{"compound": "Ge(BF₄)₂", "space_group": "C2", "method": "r²SCAN+rVV10", "conduction-band effective mass at 12° from the c axis [m₀]": 1.6, "electron effective mass me* along the b direction [m₀]": 1.7, "effective mass of electrons at an angle of 12° to the normal of the (100) plane [m₀]": 2.7}
{"compound": "SbSeI", "space_group": "P2₁/m", "method": "r²SCAN+rVV10 shifted to the HSE06 gap", "refractive index at 589 nm at 19° to the c axis": 3.52, "RI at 589 nm (vibration direction 17° from a)": 3.96, "b-axis refractive index at 589 nm": 4.61}
{"compound": "La2Pt4GeAs3", "space_group": "P-4m2", "method": "r²SCAN", "formation energy from the elements [eV per atom]": -1.0}
{"compound": "AcPa₉O₂₀", "space_group": "P1̄", "method": "r²SCAN", "number of electrons in occupied 6d states per Ac atom": 1.1, "EF-referenced center of mass of the occupied Ac 6d partial DOS [eV]": -6.37, "number of electrons in occupied 5f states per Ac atom": 0.4, "EF-referenced center of mass of the occupied Ac 5f partial DOS [eV]": -5.55, "number of electrons in occupied 6d states per Pa atom": 1.4, "EF-referenced center of mass of the occupied Pa 6d partial DOS [eV]": -6.92}
{"compound": "YAlSn₂", "space_group": "P4/mmm", "method": "r²SCAN", "bare Drude plasma energy [eV]": 7.07, "lowest of the three principal unscreened plasma energies [eV]": 6.97, "lowest volume plasmon energy Ep [eV]": 14.17, "−ε1/ε2 at 633 nm": 0.74, "solar absorptance of an opaque sample [%]": 25, "T_lum (film thickness 10 nm) [%]": 18}
{"compound": "NaBi6O4(AsO4)4", "space_group": "P-1", "method": "r²SCAN", "Fermi-level DOS including spin-orbit effects [per eV per atom]": 0.32}
{"compound": "YMg₉Cu₃", "space_group": "C2/m", "method": "r²SCAN", "formation energy from the elements [eV per atom]": -0.1}
{"compound": "Nd₂GeCl₂", "space_group": "P3̄m1", "method": "r²SCAN+rVV10", "mh* (ab plane) [m₀]": 0.71, "hole effective mass along the c axis [m₀]": 10}
{"compound": "Ag2WO4", "space_group": "Pnnm", "method": "r²SCAN", "mean Bader charge on silver atoms [e]": 0.70, "mean Bader charge on tungsten atoms [e]": 3.05, "mean Bader charge on oxygen atoms [e]": -1.11}
{"compound": "ZrWMn", "space_group": "Imma", "method": "r²SCAN", "remark": "metallic, and in good metals electrons carry most of the heat", "bulk-to-shear modulus ratio": 2.14, "longitudinal sound velocity vL [km s⁻¹]": 5.05, "transverse sound velocity [km s⁻¹]": 2.71, "average elastic wave velocity vm [km s⁻¹]": 3.02, "Debye temperature [K]": 351, "minimum lattice contribution to the thermal conductivity [W m-1 K-1]": 0.88}
{"compound": "Sc₃PTe", "space_group": "P2₁/m", "method": "r²SCAN", "mean Bader charge on scandium atoms [e]": 1.27, "mean Bader charge on phosphorus atoms [e]": -2.22, "mean Bader charge on tellurium atoms [e]": -1.59}
{"compound": "SrPdAl", "space_group": "Pbcm", "method": "r²SCAN", "remark": "metallic, and in good metals electrons carry most of the heat", "bulk-to-shear modulus ratio": 2.25, "longitudinal sound velocity vL [km s⁻¹]": 4.09, "transverse sound velocity [km s⁻¹]": 2.16, "average elastic wave velocity vm [km s⁻¹]": 2.42, "Debye temperature [K]": 253, "minimum lattice contribution to the thermal conductivity [W m-1 K-1]": 0.58}